Computed values

With HSE06, we obtain for calcium at the barium position ($\mathrm{Ca_{Ba}}$) (site 1 of 2) in rhombohedral YLa$_{3}$Ba$_{4}$Te$_{8}$ (R$\bar{3}$m) (substitution level 1/8) a density of states N(E) averaged over approximately E$_{F}$ ± 0.4 eV of 0.414 states/eV per atom.
With r2SCAN, we obtain for a neutral Ca-on-Au antisite in BaCaAu2 (Fm-3m) (32-atom cell) a density of states N(E) averaged over approximately E$_{F}$ ± 0.4 eV of 0.648 states/eV per atom.
With r2SCAN+SOC, we obtain for nitrogen at the sulfur position ($\mathrm{N_{S}}$) in famatinite (Cu$_{3}$SbS$_{4}$) (with 12.5% nitrogen) a density of states N(E) averaged over approximately E$_{F}$ ± 0.4 eV of 0.400 states/eV per atom.
Calculations on Fe substituting for Nb in NbS (P-6m2) (25% Fe) with PBEsol yield a density of states N(E) averaged over approximately E$_{F}$ ± 0.4 eV of 0.646 states/eV per atom, a spin polarization ratio near the Fermi energy of 0.31 %, a net spin magnetisation per cell of 0.619 μ_B and a highest spin moment of any atom of 0.614 μ_B.
Calculations on monoclinic Au$_{9}$Ti (C2/m) with r2SCAN yield a density of states N(E) averaged over approximately E$_{F}$ ± 0.4 eV of 0.434 states/eV per atom.
Calculations on a neutral vacancy on the nitrogen sublattice ($\mathrm{V_{N}}$) in rhombohedral NbTa$_{5}$N$_{3}$ (R3) (36-atom host supercell) with r2SCAN+SOC yield a density of states N(E) averaged over approximately E$_{F}$ ± 0.4 eV of 0.434 states/eV per atom.
With HSE06, we obtain for a neutral vacancy on the indium sublattice ($\mathrm{V_{In}}$) in tetragonal In$_{2}$ZnAg$_{9}$ (P4/mmm) (24-atom host supercell) a density of states N(E) averaged over approximately E$_{F}$ ± 0.4 eV of 0.246 states/eV per atom.
Calculations on sulfur at the phosphorus position ($\mathrm{S_{P}}$) in tetragonal Fe$_{2}$SrP$_{4}$ (I4/mmm) (substitution level 1/16) with r2SCAN+rVV10 yield a density of states N(E) averaged over approximately E$_{F}$ ± 0.4 eV of 0.519 states/eV per atom.
With vdW-DF-C09, we obtain for triclinic In$_{2}$Ag$_{3}$Sb$_{2}$ (P$\bar{1}$) (remark: doubtful: the cells may differ in a second way, such as a distortion that only some of them made, so their differences needn't come from the stated change) a density of states N(E) averaged over approximately E$_{F}$ ± 0.4 eV of 0.349 states/eV per atom.
With HSE06, we obtain for hydrogen at the oxygen position ($\mathrm{H_{O}}$) (next to 2 Ta) in trigonal Ta$_{2}$ScBa$_{3}$O$_{9}$ (P$\bar{3}$m1) (substitution level 1/18) a density of states N(E) averaged over approximately E$_{F}$ ± 0.4 eV of 0.239 states/eV per atom.
Calculations on orthorhombic Pd$_{2}$Ni$_{2}$TiSc$_{3}$ (F222) with MS-PBEl yield a density of states N(E) averaged over approximately E$_{F}$ ± 0.4 eV of 0.771 states/eV per atom.
Calculations on orthorhombic tungsten disulfide (Pmn2$_{1}$) with LDA yield a density of states N(E) averaged over approximately E$_{F}$ ± 0.4 eV of 0.295 states/eV per atom.